Calculations on SrPbP (space group P-6m2, no. 187) with PBEsol yield a formation enthalpy of -0.50 eV per atom.

Calculations on a 2D sheet of Bi3SbTe6 (uniaxially strained by +2.4% along a shortest lattice vector, transverse dimensions unchanged) with HSE06@PBE yield a calculated direct gap Eg,dir of 1.525 eV.

Calculations on HfSnS4 (space group Pc, no. 7) with PBEsol (remark: doubtful: the gap is so narrow that the bands may be inverted) yield a hole conductivity effective mass (directional harmonic mean) of 0.542 m_0.

Calculations on a 2D sheet of As2SeS2 with PBE yield a CBM depth below vacuum of 3.73 eV.